Calculated properties

1. Nb₄HfC₃ (P6₃/mmc), nitrogen-on-carbon substitution (site 2 of 2), 5.56% N: DFT (r2SCAN) lattice constant a 3.152 Å, lattice constant c 25.53 Å, mean distance from the doped site to its 6 nearest neighbours 2.279 Å, change in volume per atom -0.040 %
2. Al₂Os (101) (I4/mmm), 8.9 Å film: TASK work function 4.26 eV